formula  space group  case  method  remark  result
B2 cobalt aluminide  Pm-3m, #221  external pressure of 10 GPa  EAM (force field)  -  volume 12.3 Å³/atom
CuSnO2  P4mm  -  LDA  doubtful: it relaxed to a cell whose proportions differ from the given one's by over 8%  energy of formation -1.08 eV/atom
Ga4N  P-43m, #215  keeping the Fe4N lattice  LDA  -  mean distance to the nearest neighbour 1.750 Å; mean distance from the Ga site to its first shell of neighbours 1.750 Å
ordered Si0.5Ge0.5  P1, #1  -  r²SCAN  -  volume 19.5 Å³/atom
Mg2SnBr6  -  sheet, +1.5% biaxial strain in its plane  HSE06@PBE  -  ionization energy 7.04 eV
RuMnPtNi  Pmmm, #47  -  GGA-PBEsol  -  energy of formation -0.07 eV/atom
PbZnSe2  P-6m2, #187  -  rev-vdW-DF2  -  density 5.781 g/cm³; mean distance to the nearest neighbour 2.591 Å; lattice constant a 4.048 Å; lattice constant c 17.43 Å; mean distance from the Se site to its 3 nearest neighbours 2.596 Å
FePt2Ni  Pmmm, #47  -2.4% uniaxial strain parallel to [001]  GGA-PBEsol  -  volume 13.0 Å³/atom